At the r2SCAN+rVV10 level, an isolated Ge adatom on Al(110) shows a distance to the nearest Al atom (at its lowest site) of 2.66 Å, a height above the clean surface's outermost atom (at its lowest site) of 1.28 Å, a Bader charge (at its lowest site) of -1.53 e and a magnitude of its Hirshfeld spin moment (at its lowest site) of 0.00 μB.